Ruddlesden-Popper Sr3Ti2O7 with 1 K for Sr and 1 Ta for Ti in 2 formula units (lowest arrangement found, stress-free, space group Amm2, the ideal Ruddlesden-Popper cell's axes a ≤ b, single domain at 0 K and fixed strain) was studied in DFT (PBEsol) (remark: the same calculation in r2SCAN+rVV10 missed its lab check; the cell is polar, so this may be a frozen ferroelectric's response; its symmetry isn't settled), where its dielectric constant along b between fields of ±1 MV/cm equals 131, its induced dielectric polarization P_ind (E ∥ b, 1 MV/cm) equals 11.51 μC cm⁻² and its energy storage density at 1 MV/cm along b equals 4.62 J/cm³.
Within r²SCAN+rVV10 with PBEsol's Born charges and ε∞, Ruddlesden-Popper Sr2TiO4 with 2 La for Sr and 2 Na for Sr in 4 formula units (lowest arrangement found, stress-free, space group Cmm2, the ideal Ruddlesden-Popper cell's axes a ≤ b, single domain at 0 K and fixed strain) (remark: this method missed its lab check; the cell is polar, so this may be a frozen ferroelectric's response) is found to have a relative permittivity εr in the a direction from the D–E chord between ±1 MV/cm of 49.4, an a-axis polarisation induced by a field of 1 MV/cm of 4.29 μC cm⁻² and a stored energy density at 1 MV/cm along a of 2.13 J/cm³.
Within DFT (PBEsol), rutile TiO2 with 2 Ti replaced by Al and 1 oxygen vacancy in a supercell of 8 formula units (fixed-strain, single-domain calculation at 0 K on one stress-free quasirandom Cm structure, a ≤ b in the ideal rutile basis) (remark: the same calculation in r2SCAN+rVV10 missed its lab check; undoped rutile TiO2 comes out much too soft) is found to have a dielectric constant along b between fields of ±1 MV/cm of 48.2, a b-axis induced polarization at E = 1 MV/cm (stiffer bias polarity) of 4.13 μC cm⁻², a volumetric capacitive energy density at 1 MV cm⁻¹ along b, for the field sign giving the smaller induced polarization of 2.05 J/cm³, an induced polarisation along the b axis at 1 MV/cm (softer polarity) of 4.24 μC cm⁻² and an ESD at 1 MV/cm along b (softer bias polarity) of 2.12 J/cm³.
Within r²SCAN+rVV10 with PBEsol's Born charges and ε∞, the 8-formula-unit SrTiO3 perovskite supercell with 1 Hf substituted for Ti (stress-free, space group R3, pseudocubic axes a ≤ b ≤ c, single domain at 0 K and fixed strain) (remark: this method missed its lab check; seems to include a switch that may be irreversible; the cell is polar, so this may be a frozen ferroelectric's response; omits the quantum motion that keeps real SrTiO3 non-polar) is found to have a relative permittivity εr in the c direction from the D–E chord between ±1 MV/cm of 225, a field-induced polarisation along c at 1 MV/cm, stiffer sense of 6.79 μC cm⁻², a Wst at 1 MV/cm (along c, stiffer sense) of 3.02 J/cm³, an induced polarization at 1 MV/cm in the softer direction along the c axis of 32.78 μC cm⁻² and a dielectric energy storage density at 1 MV/cm along the more polarizable of the +c and −c directions of 3.63 J/cm³.
Within DFT-LDA, perovskite SrTiO3 with 2 In for Ti and 1 O vacancy in 8 formula units (lowest arrangement found, stress-free, space group P1, pseudocubic axes a ≤ b ≤ c, single domain at 0 K and fixed strain) (remark: the same calculation in r2SCAN+rVV10 missed its lab check; the cell is polar, so this may be a frozen ferroelectric's response; omits the quantum motion that keeps real SrTiO3 non-polar) is found to have a relative permittivity εr in the a direction from the D–E chord between ±1 MV/cm of 83.3, a field-induced polarization along a at 1 MV/cm (stiffer sense) of 6.78 μC cm⁻², an a-axis stored energy density U at 1 MV/cm for the stiffer polarity of 3.12 J/cm³, a ΔPa at E = 1 MV/cm (softer polarity) of 7.79 μC cm⁻² and a stored energy density at 1 MV/cm along a (softer field polarity) of 3.65 J/cm³.
rocksalt MgO (single-domain I4/mmm film, (001) orientation, biaxial strain of -2%, a ≤ b in pseudocubic notation, fixed cell at 0 K) was studied in DFT (PBEsol) (remark: not checked against measurements; r2SCAN+rVV10 misses the rise in permittivity seen in real (Be,Mg)O films), where its large-signal εr (E ⊥ film plane, ±1 MV/cm) equals 12.7, its induced polarization along the film normal at E = 1 MV/cm equals 1.04 μC cm⁻² and its out-of-plane energy storage density at 1 MV/cm equals 0.52 J/cm³.
Within DFT (PBEsol), a (110)-oriented rock-salt MgO/BeO superlattice (3 and 1 cation planes in turn, stress-free, space group Pm, pseudocubic axes a ≤ b, single domain at 0 K and fixed strain) (remark: not checked against measurements; r2SCAN+rVV10 misses the rise in permittivity seen in real (Be,Mg)O films) is found to have a relative permittivity perpendicular to the layers, evaluated between ±1 MV/cm of 8.49, an induced dipole moment per unit volume perpendicular to the layers at 1 MV/cm of 0.66 μC cm⁻² and a dielectric energy density under a field of 1 MV/cm applied normal to the layers of 0.33 J/cm³.
a periodic (111) heterostructure of alternating SrTiO3 and CaTiO3 perovskite layers (3 and 1 cation planes in turn, stress-free, space group R3, pseudocubic axes a ≤ b ≤ c, single domain at 0 K and fixed strain) was studied in DFT (PBEsol) (remark: the same calculation in r2SCAN+rVV10 missed its lab check; functionals disagree on how polar it is; seems to include a switch that may be irreversible; the cell is polar, so this may be a frozen ferroelectric's response; omits the quantum motion that keeps real SrTiO3 non-polar), where its relative permittivity perpendicular to the layers, evaluated between ±1 MV/cm equals 404, its polarization induced by 1 MV/cm (normal to the layers, in the stiffer sense) equals 6.07 μC/cm², its energy density stored at 1 MV/cm (normal to the layers, in the stiffer sense) equals 2.85 J/cm³, its polarization induced by 1 MV/cm (normal to the layers, in the softer sense) equals 65.29 μC/cm² and its energy density stored at 1 MV/cm (normal to the layers, in the softer sense) equals 2.81 J/cm³.
CaTiO3 (perovskite, 8 f.u. cell, 1 Ga in place of Ti, 1 F in place of O) (most favorable arrangement found, cell and ions relaxed, space group P1, pseudo-cubic axes with a ≤ b ≤ c, monodomain fixed-strain response at 0 K) was studied in r²SCAN+rVV10 with PBEsol's Born charges and ε∞ (remark: this method missed its lab check; functionals disagree on how polar it is; the cell is polar, so this may be a frozen ferroelectric's response; r2SCAN+rVV10 overestimates undoped CaTiO3's permittivity), where its dielectric constant along b between fields of ±1 MV/cm equals 126, its b-axis induced polarization at E = 1 MV/cm (stiffer bias polarity) equals 9.35 μC cm⁻², its volumetric capacitive energy density at 1 MV cm⁻¹ along b, for the field sign giving the smaller induced polarization equals 3.99 J/cm³, its induced polarisation along the b axis at 1 MV/cm (softer polarity) equals 12.81 μC cm⁻² and its ESD at 1 MV/cm along b (softer bias polarity) equals 5.24 J/cm³.
anatase TiO2 with 2 Sc for Ti and 1 Mo for Ti in 16 formula units (lowest arrangement found, stress-free, space group P-4m2, the ideal anatase cell's axes a ≤ b, single domain at 0 K and fixed strain) was studied in DFT-LDA (remark: the same calculation in r2SCAN+rVV10 missed its lab check; the soft mode is very sensitive to the pseudopotentials), where its dielectric constant along b between fields of ±1 MV/cm equals 56.6, its induced dielectric polarization P_ind (E ∥ b, 1 MV/cm) equals 4.92 μC cm⁻² and its energy storage density at 1 MV/cm along b equals 2.36 J/cm³.
Within DFT (PBEsol), the layered Ruddlesden-Popper perovskite Sr2ZrO4 (coherent (001) film at +2% biaxial strain, one P42/ncm domain, ideal R-P cell axes chosen so that a ≤ b, 0 K, strain held constant) (remark: not checked against measurements) is found to have a large-signal εr (E ⊥ film plane, ±1 MV/cm) of 14.1, an induced polarization along the film normal at E = 1 MV/cm of 1.16 μC cm⁻² and an out-of-plane energy storage density at 1 MV/cm of 0.58 J/cm³.
Within DFT-LDA, rocksalt MgO with 1 Mg replaced by Be in a supercell of 16 formula units ((001) film at +1% biaxial strain, space group Cm, pseudocubic axes a ≤ b, single domain at 0 K and fixed strain) (remark: not checked against measurements; r2SCAN+rVV10 misses the rise in permittivity seen in real (Be,Mg)O films) is found to have a large-signal εr (E ⊥ film plane, ±1 MV/cm) of 9.30, an out-of-plane induced polarization at 1 MV/cm (stiffer sense) of 0.73 μC cm⁻² and a volumetric energy storage density (ESD) at 1 MV/cm across the film thickness in the stiffer bias polarity of 0.36 J/cm³.